{"compound": "a Si dangling bond (backed by two O and one Si) near the interface of SiO2 on Si(110)", "system": "1.4 Å into the amorphous SiO2 from interface 1, total charge +1, reaction: Si-H + H on an anion → bare Si + H2", "method": "r2SCAN", "remark": "one path at one site in one model; the same calculation in HSE06 missed its lab check", "ΔEIS relative to a lone neutral dangling bond, H₂ gas and a hole at Ev of Si [eV]": -0.40, "energy at the top of the reaction barrier, taking an isolated uncharged dangling bond plus free H₂ plus a hole at the silicon valence-band top as zero [eV]": -0.07, "relative energy of the final state (zero = isolated neutral dangling bond + H₂ gas + hole at EV of Si) [eV]": -0.38}
{"compound": "trivalent Si center back-bonded to two N atoms and one O atom near the Si(001)/Si₂N₂O interface", "system": "3.5 Å into the amorphous Si2N2O from interface 1, total charge +1, reaction: among the atoms of Si-H + H on an anion, a step that breaks O-H and forms H-H", "method": "r2SCAN", "remark": "one path at one site in one model; the H2 is bound to the site; not checked against measurements", "ΔEIS relative to a lone neutral dangling bond, H₂ gas and a hole at Ev of Si [eV]": -0.22}
{"compound": "near-interface Si dangling bond backed by three Si, Al₂O₃ on Si(001)", "system": "0.9 Å into the Si from interface 1, the upper (001) face of Si against Al2O3, total charge +1, reaction: Si-H + H on an anion → bare Si + H2", "method": "HISS", "remark": "one path at one site in one model; the same calculation in HSE06 missed its lab check", "ΔEIS relative to a lone neutral dangling bond, H₂ gas and a hole at Ev of Si [eV]": -2.06}
{"compound": "Si DB with three Si nearest neighbours near the interface of Si(001)/SiO₂/HfO₂", "system": "0.4 Å into the Si from interface 1, the upper (001) face of Si against SiO2, total charge +1, reaction: Si-H + H in a bond of the channel → bare Si + H2", "method": "HSE06", "remark": "one path at one site in one model; this method missed its lab check", "ΔEIS relative to a lone neutral dangling bond, H₂ gas and a hole at Ev of Si [eV]": -0.42, "energy at the top of the reaction barrier, taking an isolated uncharged dangling bond plus free H₂ plus a hole at the silicon valence-band top as zero [eV]": 0.44, "relative energy of the final state (zero = isolated neutral dangling bond + H₂ gas + hole at EV of Si) [eV]": -0.02}
{"compound": "interface between Si₄O₅N₂ and Si(001)", "system": "Si dangling bond (backed by three Si, a centre of the Pb family) near the interface, 0.9 Å into the Si from interface 1, total charge +1, reaction: Si-H + H on an anion → bare Si + H2", "method": "HSE06", "remark": "one path at one site in one model; the H2 is bound to the site; this method missed its lab check", "ΔEIS relative to a lone neutral dangling bond, H₂ gas and a hole at Ev of Si [eV]": -0.60, "energy at the top of the reaction barrier, taking an isolated uncharged dangling bond plus free H₂ plus a hole at the silicon valence-band top as zero [eV]": 0.49, "relative energy of the final state (zero = isolated neutral dangling bond + H₂ gas + hole at EV of Si) [eV]": 0.23}